With r2SCAN+rVV10, we obtain for the band of the antisymmetric C-H stretch of CH2 bonded to two C (mixed with the antisymmetric C-H stretch of CH3 bonded to C; one mode per cell) at the reacting site after the step O-H* + Si(nPr)(OMe)3 → O-Si(nPr)(OMe)2* + MeOH on hydroxylated (101) face of α-cristobalite SiO2 with 4.9 OH nm⁻² present as single silanols (1.6 nm² cell) (remark: the product may have lower forms) an average length of the stretching bonds of 1.095 angstrom, a Cartesian interatomic force constant along the bond of 29.2 eV/Å² and a participation of the named motion in the band of 58 %.
With GGA-PBEsol, we obtain for the band of the symmetric Ge-H stretch of GeH3 bonded to Si (one mode per cell) at the reacting site after the step Ge2H6(g) → GeH3* + GeH3* (at neighbouring atoms of two dimers in one row (bare Si and bare Ge)) on Si(001)-2×1 with all other surface sites capped by H (2.4 nm² cell) (remark: the product may have lower forms) an average length of the stretching bonds of 1.537 angstrom.